Computed values

| Crystal | Case | Method | Remark | Result |
|---|---|---|---|---|
| initially bare rutile-phase SnO2(110) with O replaced by Br (2 Br per O) at an areal density of 3.1 O nm⁻² | reaction O(surface) + 2 HBr(g) → 2 Br(surface) + H2O(g), lateral cell area of 1.29 nm² | HSE06//r2SCAN+rVV10 | not checked against measurements; sensitive to the slab's thickness | integral reaction energy at this coverage, averaged from zero coverage -1.82 eV; mean ΔE_rxn from 2.3 nm⁻² up to this coverage -0.96 eV |
| initially bare surface of amorphous Al2O3 with sulfur replacing 5.4 oxygen atoms per square nanometer | reaction O(surface) + H2S(g) → S(surface) + H2O(g), lateral cell area of 1.11 nm² | HSE06//r2SCAN+rVV10 | not checked against measurements; a rebuilt layer, which a real surface needn't reach; one patch of a glass that a learned potential made | integral reaction energy at this coverage, averaged from zero coverage 0.52 eV; mean ΔE_rxn from 2.7 nm⁻² up to this coverage 0.80 eV |
| diamond(111), with one H on each top C atom, after replacing 9.1 H per nm² by F | reaction H(surface) + HF(g) → F(surface) + H2(g), lateral cell area of 0.88 nm² | rev-vdW-DF2//r2SCAN+rVV10 | r2SCAN+rVV10 missed its lab check on metals | integral reaction energy at this coverage, averaged from zero coverage 0.80 eV; mean ΔE_rxn from 4.6 nm⁻² up to this coverage 0.96 eV |
| hydroxylated monoclinic ZrO2(001), with 7.5 bridging OH per nm², after replacing 0.9 OH per nm² by Br | reaction OH(surface) + 1/2 Br2(g) → Br(surface) + 1/2 O2(g) + 1/2 H2(g), 1.07 nm² cell | RPBE//r2SCAN+rVV10 | not checked against measurements | integral reaction energy at this coverage, averaged from zero coverage 1.98 eV |
| initially clean InP(110) after adsorption of 2.7 N atoms per nm² | reaction NH3(g) → N(surface) + 3/2 H2(g), lateral cell area of 1.47 nm² | HSE06//r2SCAN+rVV10 | r2SCAN+rVV10 missed its lab check on metals; a rebuilt layer, which a real surface needn't reach | integral reaction energy at this coverage, averaged from zero coverage 1.40 eV |
| hexagonal 4H-SiC(11-20), initially bare, with I adsorbed at 1.9 per nm² | reaction I(g) → I(surface), lateral cell area of 1.07 nm² | r2SCAN+rVV10 | this method missed its lab check on metals | integral reaction energy at this coverage, averaged from zero coverage -2.62 eV |
| HF-treated TiO2 anatase (001) (bare before treatment, 5.5 HF/nm² adsorbed) | reaction HF(g) → HF(surface, split or whole), lateral cell area of 1.28 nm² | RPBE//r2SCAN+rVV10 | not checked against measurements; a rebuilt layer, which a real surface needn't reach; the starting surface has a lower form | integral reaction energy at this coverage, averaged from zero coverage -1.21 eV; mean ΔE_rxn from 3.1 nm⁻² up to this coverage -0.58 eV |
| Cl-adsorbed Si(111) (θ = 15.6 Cl/nm², clean starting surface: 2×2 with adatoms and rest atoms) | reaction 1/2 Cl2(g) → Cl(surface), lateral cell area of 1.53 nm² | HSE06//r2SCAN+rVV10 | r2SCAN+rVV10 missed its lab check on metals; a rebuilt layer, which a real surface needn't reach | integral reaction energy at this coverage, averaged from zero coverage -1.85 eV; mean ΔE_rxn from 11.7 nm⁻² up to this coverage -0.86 eV |
| initially clean GaAs(110) after adsorption of 17.7 O atoms per nm² | reaction O(g) → O(surface), lateral cell area of 1.35 nm² | HSE06//r2SCAN+rVV10 | r2SCAN+rVV10 missed its lab check on metals; a rebuilt layer, which a real surface needn't reach | integral reaction energy at this coverage, averaged from zero coverage -4.97 eV |
| initially bare ZrN(100), after replacing 1.2 N per nm² by 2 O each | reaction N(surface) + O2(g) → 2 O(surface) + 1/2 N2(g), 0.84 nm² cell | rev-vdW-DF2//r2SCAN+rVV10 | not checked against measurements | integral reaction energy at this coverage, averaged from zero coverage -5.65 eV |
| initially bare rutile-phase GeO2(110) with O replaced by Br (2 Br per O) at an areal density of 0.9 O nm⁻² | reaction O(surface) + Br2(g) → 2 Br(surface) + 1/2 O2(g), lateral cell area of 1.07 nm² | r2SCAN+rVV10 | not checked against measurements; sensitive to the slab's thickness | integral reaction energy at this coverage, averaged from zero coverage 0.12 eV |
| Br-covered Al(100) at a coverage of 12.6 Br atoms/nm², starting from the clean surface | reaction Br(g) → Br(surface), lateral cell area of 1.27 nm² | r2SCAN+rVV10 | this method missed its lab check; a rebuilt layer, which a real surface needn't reach | integral reaction energy at this coverage, averaged from zero coverage -3.12 eV |
| GaN(0001) slab with F at three per four uppermost Ga atoms, after 3.8 N per nm² were each swapped for 3 F | reaction N(surface) + 3 HF(g) → 3 F(surface) + NH3(g), lateral cell area of 1.05 nm² | HSE06//r2SCAN+rVV10 | not checked against measurements; a rebuilt layer, which a real surface needn't reach; the polar slab has an unscreened field | integral reaction energy at this coverage, averaged from zero coverage -2.23 eV; mean ΔE_rxn from 2.9 nm⁻² up to this coverage -1.83 eV |
| F-covered Au(100) at a coverage of 23.8 F atoms/nm², starting from the clean surface | reaction HF(g) → F(surface) + 1/2 H2(g), lateral cell area of 1.34 nm² | r2SCAN+rVV10 | this method missed its lab check; a rebuilt layer, which a real surface needn't reach | integral reaction energy at this coverage, averaged from zero coverage 1.04 eV |
| S/CoSi2(111) (Si-Co-Si trilayer termination) at 12.8 S nm⁻², from the clean surface | reaction 1/2 S2(g) → S(surface), lateral cell area of 1.10 nm² | RPBE//r2SCAN+rVV10 | not checked against measurements; a rebuilt layer, which a real surface needn't reach | integral reaction energy at this coverage, averaged from zero coverage -1.28 eV; mean ΔE_rxn from 8.2 nm⁻² up to this coverage -0.73 eV |
| Ge(111), with one Cl on each top Ge atom, after adsorbing 7.2 O per nm² | reaction O(g) → O(surface), 1.25 nm² cell | HSE06//r2SCAN+rVV10 | r2SCAN+rVV10 missed its lab check on metals; a rebuilt layer, which a real surface needn't reach | integral reaction energy at this coverage, averaged from zero coverage -4.75 eV |
| Cl-covered Rh(111) at a coverage of 8.0 Cl atoms/nm², starting from the clean surface | reaction Cl(g) → Cl(surface), lateral cell area of 0.75 nm² | rev-vdW-DF2//r2SCAN+rVV10 | r2SCAN+rVV10 missed its lab check; r2SCAN+rVV10's magnetism here may be an artefact | integral reaction energy at this coverage, averaged from zero coverage -3.20 eV |
| initially clean In0.5Ga0.5As(110) after adsorption of 1.4 Cl atoms per nm² | reaction HCl(g) → Cl(surface) + 1/2 H2(g), lateral cell area of 1.46 nm² | RPBE//r2SCAN+rVV10 | r2SCAN+rVV10 missed its lab check on metals; a rebuilt layer, which a real surface needn't reach; the alloy is an ordered stand-in | integral reaction energy at this coverage, averaged from zero coverage -0.59 eV |
| F-covered Ag(100) at a coverage of 9.0 F atoms/nm², starting from the clean surface | reaction 1/2 F2(g) → F(surface), lateral cell area of 1.33 nm² | r2SCAN+rVV10 | this method missed its lab check | integral reaction energy at this coverage, averaged from zero coverage -2.84 eV; mean ΔE_rxn from 6.0 nm⁻² up to this coverage -2.55 eV |
| initially bare bixbyite In2O3(111), after replacing 6.8 O per nm² by 2 F each | reaction O(surface) + 2 HF(g) → 2 F(surface) + H2O(g), 1.78 nm² cell | HSE06//r2SCAN+rVV10 | not checked against measurements; a rebuilt layer, which a real surface needn't reach | mean ΔE_rxn from 5.1 nm⁻² up to this coverage -1.10 eV |
| Cl-covered Co(0001) at a coverage of 19.0 Cl atoms/nm², starting from the clean surface | reaction HCl(g) → Cl(surface) + 1/2 H2(g), lateral cell area of 0.63 nm² | rev-vdW-DF2//r2SCAN+rVV10 | r2SCAN+rVV10 missed its lab check; a lower structure may exist; a rebuilt layer, which a real surface needn't reach | integral reaction energy at this coverage, averaged from zero coverage -0.44 eV |
| AlN(0001) slab with F at three per four uppermost Al atoms, after 4.0 N per nm² were each swapped for 3 F | reaction N(surface) + 3 HF(g) → 3 F(surface) + NH3(g), lateral cell area of 1.00 nm² | RPBE//r2SCAN+rVV10 | not checked against measurements; a rebuilt layer, which a real surface needn't reach; the polar slab has an unscreened field | integral reaction energy at this coverage, averaged from zero coverage -3.36 eV; mean ΔE_rxn from 3.0 nm⁻² up to this coverage -2.83 eV |
| F-covered W(100) at a coverage of 20.0 F atoms/nm², starting from the clean surface | reaction 1/2 F2(g) → F(surface), lateral cell area of 0.80 nm² | rev-vdW-DF2//r2SCAN+rVV10 | r2SCAN+rVV10 missed its lab check; a rebuilt layer, which a real surface needn't reach; r2SCAN+rVV10's magnetism here may be an artefact | integral reaction energy at this coverage, averaged from zero coverage -3.82 eV; mean ΔE_rxn from 15.0 nm⁻² up to this coverage -2.75 eV |
| initially bare Ru(10-10), after adsorbing 17.4 N per nm² | reaction 1/2 N2(g) → N(surface), 0.92 nm² cell | RPBE//r2SCAN+rVV10 | r2SCAN+rVV10 missed its lab check; a rebuilt layer, which a real surface needn't reach; r2SCAN+rVV10's magnetism here may be an artefact | integral reaction energy at this coverage, averaged from zero coverage 0.30 eV; mean ΔE_rxn from 13.1 nm⁻² up to this coverage 0.77 eV |
| initially bare MgO(100), after replacing 5.7 O per nm² by 2 Cl each | reaction O(surface) + 2 HCl(g) → 2 Cl(surface) + H2O(g), lateral cell area of 1.41 nm² | r2SCAN+rVV10 | not checked against measurements; a rebuilt layer, which a real surface needn't reach | mean ΔE_rxn from 2.8 nm⁻² up to this coverage -1.10 eV |
| rearranged form of hydroxylated tetragonal SrTiO3(001), SrO-ended, with OH that bridge two Sr and lattice OH, after replacing 6.6 OH per nm² by Br | reaction OH(surface) + 1/2 Br2(g) → Br(surface) + 1/2 O2(g) + 1/2 H2(g), 1.21 nm² cell | HSE06//r2SCAN+rVV10 | not checked against measurements; a rebuilt layer, which a real surface needn't reach | integral reaction energy at this coverage, averaged from zero coverage 1.33 eV |
| Si0.5Ge0.5(100) p(2×2) buckled-dimer surface with 19.6 O atoms nm⁻² adsorbed on the initially clean surface | reaction O(g) → O(surface), lateral cell area of 1.23 nm² | rev-vdW-DF2//r2SCAN+rVV10 | r2SCAN+rVV10 missed its lab check on metals; a rebuilt layer, which a real surface needn't reach; one random arrangement of the alloy | integral reaction energy at this coverage, averaged from zero coverage -6.98 eV |
| N-covered Mo(211) at a coverage of 8.3 N atoms/nm², starting from the clean surface | reaction NH3(g) → N(surface) + 3/2 H2(g), lateral cell area of 0.97 nm² | RPBE//r2SCAN+rVV10 | r2SCAN+rVV10 missed its lab check; a rebuilt layer, which a real surface needn't reach; r2SCAN+rVV10's magnetism here may be an artefact | integral reaction energy at this coverage, averaged from zero coverage -0.35 eV |
| MoS2 monolayer with an H adatom density of 2.9 nm⁻² | reaction 1/2 H2(g) → H(surface), lateral cell area of 1.40 nm² | rev-vdW-DF2//r2SCAN+rVV10 | not checked against measurements; a rebuilt layer, which a real surface needn't reach | integral reaction energy at this coverage, averaged from zero coverage 1.08 eV; mean ΔE_rxn from 1.4 nm⁻² up to this coverage 0.86 eV |
| O-covered Ir(111) at a coverage of 3.9 O atoms/nm², starting from the clean surface | reaction H2O(g) → O(surface) + H2(g), lateral cell area of 0.76 nm² | RPBE//r2SCAN+rVV10 | r2SCAN+rVV10 missed its lab check | integral reaction energy at this coverage, averaged from zero coverage 0.97 eV |
| initially bare amorphous HfO2, after adsorbing 7.5 HCl per nm² | reaction HCl(g) → HCl(surface, split or whole), 1.20 nm² cell | RPBE//r2SCAN+rVV10 | not checked against measurements; a rebuilt layer, which a real surface needn't reach; one patch of a glass that a learned potential made | integral reaction energy at this coverage, averaged from zero coverage -0.76 eV; mean ΔE_rxn from 5.0 nm⁻² up to this coverage -0.40 eV |
| initially bare α-quartz SiO2(0001), closed by siloxane bridges, after replacing 1.4 O per nm² by S | reaction O(surface) + H2S(g) → S(surface) + H2O(g), 1.44 nm² cell | r2SCAN+rVV10 | not checked against measurements | integral reaction energy at this coverage, averaged from zero coverage 1.66 eV; mean ΔE_rxn from 0.7 nm⁻² up to this coverage 1.64 eV |